Within a test of r2SCAN+U's magnetic order (no splitting calculated), Cu2GeO4 in I41/a (remark: not an altermagnet) is found to have a HSE06 mean altermagnetic band splitting of 0.000 eV.

tetragonal Be₂Cu₃O₅ in P4₂/mmc was studied in HSE06, where its HSE06 mean altermagnetic band splitting equals 0.396 eV.